First-principles data

Within MACE-MPA-0 (machine-learned potential), rutile-type RuO2 (+4.5% shear strain between [100] and [001]) is found to have a ΔE vs. the undeformed cell of 5.748 meV/atom and a τ of 3.730 GPa. InPd6Te [P4/mmm] (-1% uniaxial strain along [110]) was studied in SevenNet-l3i5 (machine-learned potential), where its ΔE vs. the undeformed cell equals 0.552 meV/atom and its σ_uniaxial (tensile > 0) equals -1.077 GPa. ZnMgSSe [Pm, monoclinic] (+0.8% biaxial strain in the (001) plane) was studied in PBEsol, where its ΔE vs. the undeformed cell equals 0.878 meV/atom and its direction-averaged in-plane stress σ_ip (positive for tension) equals 0.857 GPa. Within PBEsol, TaPb2ScO6 [P4/mbm, tetragonal] (-3% uniaxial strain along [100]) is found to have a ΔE vs. the undeformed cell of 8.517 meV/atom and a σ_uniaxial (tensile > 0) of -6.669 GPa.